Computed values

compound, space group, functional, ΔHf [eV atom⁻¹]
Au2SnSb, R-3m, DFT-r2SCAN, -0.1